Calculations on Cu6Pd3Ni (space group P2_1/m, monoclinic) with r2SCAN yield an electric field gradient V_zz at Ni of -0.96 ×10²¹ V/m², an asymmetry parameter of the electric field gradient at Ni of 0.31, an absolute value of the nuclear quadrupole coupling constant of nickel of 3.77 MHz and a highest NQR transition frequency for Ni of 1.91 MHz.

With r2SCAN+rVV10, we obtain for RuHo4Br5 (space group P4_2/nnm, tetragonal) an electric field gradient V_zz at Ru of -0.83 ×10²¹ V/m², an asymmetry parameter of the electric field gradient at Ru of 0.34, an absolute value of the nuclear quadrupole coupling constant of ruthenium of 9.24 MHz and a highest NQR transition frequency for Ru of 2.71 MHz.

Calculations on RbGe3NbO9 (space group P-6c2) with r2SCAN yield an electric field gradient V_zz at Rb of 4.43 ×10²¹ V/m², an asymmetry parameter of the electric field gradient at Rb of 0.00, an absolute value of the nuclear quadrupole coupling constant of rubidium of 14.3 MHz, a highest NQR transition frequency for Rb of 7.14 MHz, an electric field gradient V_zz at Ge of 5.13 ×10²¹ V/m² and an asymmetry parameter of the electric field gradient at Ge of 0.38.

With r2SCAN+rVV10, we obtain for NiLa6Sb2 (space group P-62m, hexagonal) an electric field gradient V_zz at Ni of 6.30 ×10²¹ V/m², an asymmetry parameter of the electric field gradient at Ni of 0.15, an absolute value of the nuclear quadrupole coupling constant of nickel of 24.7 MHz, a highest NQR transition frequency for Ni of 12.4 MHz, an electric field gradient V_zz at Sb of -2.01 ×10²¹ V/m² and an asymmetry parameter of the electric field gradient at Sb of 0.68.

With r2SCAN+U+rVV10, we obtain for SnIn2MnI6 (space group R3, rhombohedral) an electric field gradient V_zz at Mn of 0.24 ×10²¹ V/m², an asymmetry parameter of the electric field gradient at Mn of 0.01, an absolute value of the nuclear quadrupole coupling constant of manganese of 1.93 MHz, a highest NQR transition frequency for Mn of 0.578 MHz, an electric field gradient V_zz at Sn of 0.75 ×10²¹ V/m² and an asymmetry parameter of the electric field gradient at Sn of 0.17.

Calculations on Tl2NiMn2O6 (space group R-3) with r2SCAN+U+rVV10 yield an electric field gradient V_zz at Mn of 1.15 ×10²¹ V/m², an asymmetry parameter of the electric field gradient at Mn of 0.00, an absolute value of the nuclear quadrupole coupling constant of manganese of 9.14 MHz, a highest NQR transition frequency for Mn of 2.74 MHz, an electric field gradient V_zz at O of -4.61 ×10²¹ V/m² and an asymmetry parameter of the electric field gradient at O of 0.03.

Calculations on CaRh6Zn5 (space group Immm) with r2SCAN yield an electric field gradient V_zz at Ca of 0.27 ×10²¹ V/m², an asymmetry parameter of the electric field gradient at Ca of 0.69, an absolute value of the nuclear quadrupole coupling constant of calcium of 0.262 MHz and a highest NQR transition frequency for Ca of 0.053 MHz.

With r2SCAN, we obtain for In4Ag6Sr (space group P-6, hexagonal) an electric field gradient V_zz at Sr of 0.07 ×10²¹ V/m², an asymmetry parameter of the electric field gradient at Sr of 0.00, an absolute value of the nuclear quadrupole coupling constant of strontium of 0.547 MHz and a highest NQR transition frequency for Sr of 0.091 MHz.

With r2SCAN, we obtain for La3In (space group I4/mmm) an electric field gradient V_zz at In of 5.73 ×10²¹ V/m², an asymmetry parameter of the electric field gradient at In of 0.00, an absolute value of the nuclear quadrupole coupling constant of indium of 107 MHz and a highest NQR transition frequency for In of 17.8 MHz.

With r2SCAN+U+rVV10, we obtain for MoRbBr3Cl3 (space group Cm, monoclinic) an electric field gradient V_zz at Rb of -0.95 ×10²¹ V/m², an asymmetry parameter of the electric field gradient at Rb of 0.42, an absolute value of the nuclear quadrupole coupling constant of rubidium of 3.06 MHz, a highest NQR transition frequency for Rb of 1.58 MHz, an electric field gradient V_zz at Mo of 10.3 ×10²¹ V/m² and an asymmetry parameter of the electric field gradient at Mo of 0.01.

Calculations on GaSc4O (space group Cmcm, orthorhombic) with r2SCAN yield an electric field gradient V_zz at Ga of 3.85 ×10²¹ V/m², an asymmetry parameter of the electric field gradient at Ga of 0.52, an absolute value of the nuclear quadrupole coupling constant of gallium of 15.9 MHz, a highest NQR transition frequency for Ga of 8.30 MHz, an electric field gradient V_zz at O of 1.31 ×10²¹ V/m² and an asymmetry parameter of the electric field gradient at O of 0.42.

Calculations on Al3MnV12 (space group Pmmm, orthorhombic) with r2SCAN yield an electric field gradient V_zz at Mn of 0.65 ×10²¹ V/m², an asymmetry parameter of the electric field gradient at Mn of 0.30, an absolute value of the nuclear quadrupole coupling constant of manganese of 5.19 MHz and a highest NQR transition frequency for Mn of 1.53 MHz.